Computed values

Ag2BaSiTeS2Se (Cm, no. 8)
functional: HSE06
remark: doubtful: it includes the strain energy of another functional's geometry
energy of mixing from BaAg2SiS3Se and BaAg2SiTe3Se in the Cm structure: 17.23 meV/atom